Simulation summary

Crystal  Method  Ca-O distance (centre to ligand) [Å]  Intrinsic atomic orbital charge on the central Ca [e]  Bader charge on the central Ca [e]
gaseous Ca(OH)2  PBE0-D3(BJ)  2.023  1.91  1.65